{"formula": "monoclinic Ca2CN2Cl2", "sg": "C2/m", "xc": "r2SCAN", "average of the 3 shortest interatomic distances from the Ca site [Å]": 2.465}
{"formula": "trigonal InAl2N3", "sg": "P3m1", "case": "(10-10) biaxial strain, ε = +2.25%", "xc": "r2SCAN", "calculated E_gap [eV]": 1.14}
{"formula": "Fe2AlGaGe2", "sg": "P4mm", "xc": "LDA", "calculated E_gap [eV]": 0.00}
{"formula": "magnetite (Fe3O4)", "sg": "Fd-3m", "case": "-1.5% uniaxial strain along [001]", "xc": "PBEsol", "density of states within about 0.4 eV of the Fermi energy [states/eV per atom]": 0.860, "DOS spin polarization near EF [%]": -93.52, "largest single-site spin moment (m_max) [Bohr magnetons]": 3.150, "observed": "unstrained Fe3O4 (Fd-3m): ordered moment = 3.7 μB (powder, for Fe, 298 K, B (octahedral) site, room temperature uncertain)"}
{"formula": "monoclinic AgNCO", "sg": "P2_1/m", "case": "(001) biaxial strain, ε = -1%", "xc": "LDA", "lowest ω_opt(Γ) (< 0 if imaginary) [1/cm]": 30.10}
{"formula": "NiSbTe", "sg": "Pmn21", "xc": "r²SCAN+SOC", "density of states within about 0.2 eV of the Fermi energy [states/eV per atom]": 0.557}
{"formula": "rhombohedral Cs2MgC2O6", "sg": "R-3m", "xc": "GW (G₀W₀@PBEsol)", "calculated E_gap [eV]": 5.35}
{"formula": "rhombohedral ZnAlSbSe", "sg": "R3m", "xc": "HSE06", "calculated E_gap [eV]": 0.97}
{"formula": "orthorhombic MgIn2", "sg": "Cmmm", "xc": "SevenNet-0 (machine-learned potential)", "average volume per atom [Å³/atom]": 25.0}
{"formula": "W2MoRu", "sg": "Fm-3m", "case": "on the lattice of Nb2MoRu", "xc": "HSE06", "remark": "without LO-TO splitting", "top zone-centre optical mode [1/cm]": 215}
{"formula": "Al2Te5", "sg": "Cmc21", "xc": "HSE06+D3(BJ)", "formation enthalpy [eV atom⁻¹]": -0.35}
{"formula": "hexagonal MgAg5", "sg": "P-62m", "xc": "PBEsol", "density of states within about 0.2 eV of the Fermi energy [states/eV per atom]": 0.279, "direction-averaged ωp [eV]": 8.088, "Drude plasma frequency for light polarized in the basal plane [eV]": 7.891, "Drude plasma energy ħω_p along the c axis [eV]": 8.469, "ρ0λ averaged over transport directions [10⁻¹⁶ Ω m²]": 9.523, "bulk resistivity × MFP, basal plane [10⁻¹⁶ Ω m²]": 9.733}
{"formula": "trigonal In2GaTeSe2", "sg": "P3m1", "case": "-1.6% axial strain in the [11-20] direction", "xc": "PET-OMAD-S+D3(BJ) (machine-learned potential)", "remark": "without LO-TO splitting", "top zone-centre optical mode [1/cm]": 258}
{"formula": "tetragonal MgTiCuIn", "sg": "P4mm", "xc": "r2SCAN", "a-axis lattice constant [Å]": 3.044, "cell length c [Å]": 7.570, "calculated density [g/cc]": 5.930, "average nearest-neighbor distance ⟨dNN⟩ [Å]": 2.746}
{"formula": "Al2In2NPAs2", "sg": "Amm2", "xc": "PET-OMat-S (machine-learned potential)", "average volume per atom [Å³/atom]": 21.8}
{"formula": "tetragonal CaCo2Si2", "sg": "I4/mmm", "case": "[110] axis strained by +3%, remaining dimensions unchanged", "xc": "r2SCAN", "density of states within about 0.2 eV of the Fermi energy [states/eV per atom]": 0.410, "ΔE vs. the undeformed cell [meV atom⁻¹]": 10.90, "uniaxial stress (tension positive) [GPa]": 7.540}
{"formula": "Pd6Te3Se", "sg": "R3", "xc": "HSE06", "density of states within about 0.2 eV of the Fermi energy [states/eV per atom]": 0.259}
{"formula": "tetragonal CdGeN2", "sg": "I-42d", "case": "(001) biaxial strain, ε = +1.6%", "xc": "PBEsol", "ΔE vs. the undeformed cell [meV atom⁻¹]": 3.228, "mean in-plane stress σ∥ (positive = tensile) [GPa]": 2.509}
{"formula": "Ba2IrPtO6", "sg": "Fm-3m", "xc": "r2SCAN", "remark": "not the ground state; doubtful", "a-axis lattice constant [Å]": 8.169, "average of the 6 shortest interatomic distances from the Pt site [Å]": 2.096}
{"formula": "TiSiO4", "sg": "Cmmm", "xc": "PET-OMAD-S (machine-learned potential)", "bulk elastic modulus [GPa]": 247}
{"formula": "rhombohedral Ga2B5As2Sb5", "sg": "R3m", "xc": "PBEsol", "remark": "without LO-TO splitting", "top zone-centre optical mode [1/cm]": 623}
{"formula": "InB4NAs4", "sg": "R3m", "case": "+1.2% biaxial strain in the (10-10) plane", "xc": "vdW-DF2", "average volume per atom [Å³/atom]": 15.7}
{"formula": "Fe5Ga", "sg": "C2/m", "xc": "PBEsol", "bulk elastic modulus [GPa]": 194}
{"formula": "cubic CuAgZn2", "sg": "Fm-3m", "xc": "N12", "bulk elastic modulus [GPa]": 107}
{"formula": "monoclinic Cd4Zn2Se3STe2", "sg": "C2", "xc": "MACE-MPA-0 (machine-learned potential)", "formation enthalpy [eV atom⁻¹]": -0.58}
{"formula": "tetragonal WAl", "sg": "P4/mmm", "case": "lattice parameters set to TiAl values", "xc": "AM05", "density of states within about 0.2 eV of the Fermi energy [states/eV per atom]": 0.790, "mean Fermi velocity ⟨vF⟩ [10⁵ m/s]": 5.825}
{"formula": "tetragonal ordered CdGe0.5Si0.5N2", "sg": "I-4", "xc": "r²SCAN+D3(BJ)-ATM", "harmonic average of the effective mass of holes over crystal directions [m_0]": 1.088}
{"formula": "trigonal Ti2MoVN4", "sg": "P3m1", "case": "lattice parameters set to Cr2MoVN4 values", "xc": "PBEsol", "density of states within about 0.2 eV of the Fermi energy [states/eV per atom]": 0.593}
{"formula": "tetragonal BaLa2Cu", "sg": "P4mm", "xc": "PET-MAD-S 1.6 (machine-learned potential)", "VRH shear modulus G [GPa]": 11.06, "aggregate Young's modulus Y (VRH) [GPa]": 28.87, "C11 [GPa]": 46.74, "C12 [GPa]": 12.42, "C13 [GPa]": 17.55, "C33 [GPa]": 34.41}
{"formula": "orthorhombic ordered AlP0.25As0.75", "sg": "Amm2", "xc": "LDA", "formation enthalpy [eV atom⁻¹]": -0.53}
{"formula": "orthorhombic SrNiRuGe2", "sg": "F222", "xc": "HSE06", "average volume per atom [Å³/atom]": 18.4}
{"formula": "cubic ordered Sr0.5Ca0.5Al0.5Ga0.5", "sg": "F-43m", "xc": "r2SCAN", "average volume per atom [Å³/atom]": 27.5}